Formula & Space group & Case & Theory & Remark & Result \\
\hline
PdNiGeSi & No. 6 & - & PBE & - & density of states within about 0.4 eV of the Fermi energy 0.282 states/eV per atom \\
InGaSbBi & No. 160 & superlattice with a 2 + 2 repeat & PBEsol & - & density of states within about 0.4 eV of the Fermi energy 0.107 states/eV per atom \\
TaNbCN & No. 6 & - & PBEsol & - & density of states within about 0.4 eV of the Fermi energy 0.507 states/eV per atom \\
TaNbVC$_{2}$ & No. 160 & - & PBEsol & - & density of states within about 0.4 eV of the Fermi energy 0.417 states/eV per atom \\
HgGeN$_{2}$ & No. 156 & - & PBE & doubtful & density of states within about 0.4 eV of the Fermi energy 0.151 states/eV per atom \\
ZrSnSe$_{2}$S$_{2}$ & No. 6 & superlattice with a 1 + 1 repeat & r2SCAN+rVV10 & - & density of states within about 0.4 eV of the Fermi energy 0.125 states/eV per atom \\
WAlN$_{2}$ & No. 156 & - & r2SCAN & - & density of states within about 0.4 eV of the Fermi energy 0.554 states/eV per atom \\
Zr$_{2}$Br$_{3}$Cl$_{3}$ & No. 189 & - & PBE+D3(BJ) & doubtful & density of states within about 0.4 eV of the Fermi energy 0.298 states/eV per atom \\
HfTiSe2Te2 & P3m1 & - & PBE+D3(BJ) & doubtful & density of states within about 0.4 eV of the Fermi energy 0.358 states/eV per atom \\
MoWGe2Si2 & P4mm & 2 + 2 superlattice & r2SCAN+rVV10 & - & density of states within about 0.4 eV of the Fermi energy 0.127 states/eV per atom \\
Fe4NiPtB6 & C2/m & 2 + 2 superlattice & PBE & doubtful: the average over energy may be far from the value at the Fermi level itself, and can even change the other way & density of states within about 0.4 eV of the Fermi energy 0.551 states/eV per atom; spin polarisation in the vicinity of the Fermi level -24.61 % \\
Nb3Hg & Pm-3n & - & PBE & - & density of states within about 0.4 eV of the Fermi energy 1.276 states/eV per atom \\
PtNiFe2B4 & No. 6 & superlattice with a 1 + 1 repeat & PBE & - & density of states within about 0.4 eV of the Fermi energy 0.452 states/eV per atom; spin polarisation in the vicinity of the Fermi level -13.87 %; largest atomic spin magnetic moment 0.519 μ_B \\
LiAg & No. 166 & superlattice with a 2 + 2 repeat & PBEsol & - & density of states within about 0.4 eV of the Fermi energy 0.319 states/eV per atom; directionally averaged bare plasma frequency 7.149 eV; Drude ħω_p (ab-plane component) 7.943 eV; bare c-axis plasma frequency ω$_{p}$,c 5.213 eV; ρ × λ (directional average) 9.929 10⁻¹⁶ Ω m²; resistivity–mean free path product in the basal plane 8.127 10⁻¹⁶ Ω m² \\
AuSn2Sb2 & Pban & 2 + 2 superlattice & PBE & - & density of states within about 0.4 eV of the Fermi energy 0.535 states/eV per atom \\
Pb2CSn & P63mc & - & LDA & - & density of states within about 0.4 eV of the Fermi energy 0.516 states/eV per atom \\
fcc Cu & - & - & r2SCAN & - & density of states within about 0.4 eV of the Fermi energy 0.282 states/eV per atom \\
InAlNAs & Pmm2 & - & LAK & - & density of states within about 0.4 eV of the Fermi energy 0.239 states/eV per atom \\
YAlGe & Cmcm & - & PW91 & - & density of states within about 0.4 eV of the Fermi energy 0.303 states/eV per atom \\
CdHgO$_{2}$ & No. 123 & superlattice with a 3 + 3 repeat & PBEsol & doubtful & density of states within about 0.4 eV of the Fermi energy 0.118 states/eV per atom \\
BiAlTi$_2$ & No. 51 & - & PBE & - & density of states within about 0.4 eV of the Fermi energy 0.881 states/eV per atom \\
NbMoS$_{4}$ & No. 187 & - & LDA & doubtful & density of states within about 0.4 eV of the Fermi energy 0.361 states/eV per atom \\
Ti$_{4}$P$_{2}$IBr & No. 187 & superlattice with a 1 + 1 repeat & PBE & - & density of states within about 0.4 eV of the Fermi energy 0.620 states/eV per atom; modulus of rigidity (Hill average) 53.88 GPa; VRH Young's modulus 133.0 GPa; elastic stiffness coefficient c$_{11}$ 140.5 GPa; elastic stiffness coefficient c$_{12}$ 59.93 GPa; elastic stiffness coefficient c$_{13}$ 45.33 GPa \\
Nb$_{2}$TiMoN$_{4}$ & No. 164 & superlattice with a 2 + 2 repeat & PBEsol & - & density of states within about 0.4 eV of the Fermi energy 0.480 states/eV per atom \\